| Crystal | Space group | Case | Method | Remark | Result |
|---|---|---|---|---|---|
| α-quartz germanium(IV) oxide | - | Vac_O-Vac_O complex, charge +1, spin 1/2, about C1 symmetry, nucleus: O with 2 Ge at 1.73 to 1.76 Å, 3.47 Å from the atom with the most spin | DD-PBE0 on HSE06 geometries | this charge is never the stable one | isotropic ¹⁷O hyperfine constant A_iso -27.6 MHz; oxygen-17 anisotropic hyperfine constant b, defined by A∥ = a + 2b -7.41 MHz; ¹⁷O quadrupolar coupling constant CQ -7.37 MHz; spin density integrated over the atom's Voronoi cell 0.043 electrons |
| HfO2 (polar orthorhombic, No. 29) doped with Gd and Ta on 12.5% and 12.5% of the cation sites respectively | - | stress-free, one quasi-random Hf24Gd4Ta4O64 cell | r2SCAN+rVV10 | - | mean BEC of Gd 4.04 e; mean BEC of Hf 5.24 e; mean BEC of Ta 6.21 e; mean BEC of O -2.60 e |
| anatase TiO2 with 4 Sc for Ti and 4 Ta for Ti in 8 formula units | - | lowest arrangement found, stress-free, space group P2/c, the ideal anatase cell's axes a ≤ b | r2SCAN+rVV10 | this method missed its lab check | soft-mode frequency along the a axis 282 cm^-1; soft-mode frequency (E ∥ b) 282 cm^-1; soft-mode frequency along the c axis 356 cm^-1; soft-mode fraction of the ionic dielectric constant along a 0.21; ratio of the soft-mode dielectric strength to the ionic permittivity along b 0.21; relative weight of the soft mode in the phonon part of the permittivity (E ∥ c) 0.12 |
| amorphous Al2O3 surface with an F coverage of 7.2 nm⁻² | - | top Al atom (originally bonded to 2 O and 2 F) carrying 2 Cl (the surface has 2 F fewer), 1.11 nm² cell | r2SCAN+rVV10 | a state may be metastable; one patch of a glass that a learned potential made; the surface is metastable, as it has a lower form | Al Bader charge 2.53 e; total ligand charge from Bader analysis -1.65 e; outward displacement of the Al atom 0.47 angstrom; minimum bond length of the Al atom to the surface 1.79 angstrom; remaining back-bond count of the Al atom to the surface 2 |
| amorphous InGaZnO4 of low density (4.75 g/cm³) | - | O atom (bonded to 1 Ga and 2 Zn; 3.84 Å from the defect) at interstitial H (charge +1; as a hydroxyl; nearest metals Ga at 2.4 Å, Ga at 2.6 Å, Zn at 2.7 Å, Zn at 2.9 Å and In at 3.2 Å) | LAK on r2SCAN geometries | such values missed their lab check; a learned potential made the glass | ¹⁷O quadrupole coupling constant (C_Q) 3.71 MHz |
| free-standing (001)-oriented anatase TiO2 film (I41/amd, 2 cation layers thick) | - | bare | HSE06 on r2SCAN+rVV10 geometries | not checked against measurements; the k-mesh can miss a band edge | EA (bulk band edge, mean of both faces) 3.60 eV |
| ZrO2 in non-crystalline form | - | reaction Zr-O + H2O → Zr-OH + H-O of one molecule with one Zr-O bond, at one 2.01 Å bond picked for a low transition state, with the attacked Zr bonded to 7 O, and the leaving O to 2 Zr at an angle of 150° to the bond | PBE0-D3(BJ) on r2SCAN+rVV10 geometries | a learned potential made the glass; the molecule falls apart with next to no barrier; the attacked bond doesn't fully break | calculated cell bandgap at the Γ point after the reaction 5.77 eV |
| TaN | Fm-3m | randomly placed Si atoms on Ta sites, 12.0 per 100 lattice sites, or 24% of the Ta sites | r2SCAN on PBEsol geometries | the perfect host distorts too; many defects may have changed form on relaxing | approx. Ta share of PDOS(EF) 85 %; approx. N share of PDOS(EF) 13 %; approx. Si share of PDOS(EF) 3 % |
| reaction cyclo[C(CHC)CHCHCHCH]* → CHCHCHC(CH)CHC* on Ru(0001) precovered with 3.9 O per nm² | - | 1.02 nm² cell | harmonic transition-state theory on optB88-vdW//rev-vdW-DF2 | the same calculation in rev-vdW-DF2 missed its lab check on clean surfaces' barriers; the layer rearranges into a higher form than its reference, and a lower one may exist | log10 of the forward rate constant in s⁻¹ at 200 °C 0.6; log10 of the forward rate constant in s⁻¹ at 300 °C 2.7; log10 of the forward rate constant in s⁻¹ at 400 °C 4.2; log10 kr (s⁻¹) for the reverse reaction at 300 °C 8.6 |
| free-standing HfO2 slab (parent phase: tetragonal P42/nmc, orientation: (001), cation layers: 4) | - | indexed on a 3.6 × 3.6 × 5.2 Å cell, bare | HSE06 on r2SCAN+rVV10 geometries | not checked against measurements | E(parent bulk) − E(monoclinic P21/c bulk) 154.7 meV per cation |
| the gas-phase reaction AlMe2(NEt2) → AlMe2 + NEt2 | - | - | ωB97M(2)//PBE0-D3(BJ) | not checked against measurements | bond dissociation energy at 298 K (as an enthalpy) 399.2 kJ/mol |
| HfSiO4 | I41/amd | vacancy of Si, charge -1, spin 1/2, about C1 symmetry, nucleus: O with 2 Hf at 1.95 to 1.96 Å, 2.49 Å from the atom with the most spin | r2SCAN on HSE06 geometries | the sign means little, as η is near 1 | ¹⁷O quadrupolar coupling constant CQ -0.65 MHz |